[r2SCAN] InGaZnO4 in a low-density amorphous state at 5.24 g/cm³, In atom (bonded to 4 O; 3.37 Å from the defect) at interstitial H (charge -1; as H on metal; nearest metals Zn at 1.7 Å, Zn at 1.8 Å, In at 3.1 Å, In at 3.4 Å and Zn at 3.7 Å) (remark: not checked against measurements; a learned potential made the glass; the structure isn't a minimum in HSE06; usually not the lowest form at this charge; includes a lasting rearrangement of the glass; without the cell's charged background, about 0.2 eV higher per unit of positive charge; with the core hole its sign may differ): initial-state indium 1s core-electron binding energy minus its mean value in the film without defects = 0.28 eV, change in the atom's initial-state In 1s binding energy on introducing the defect = -0.06 eV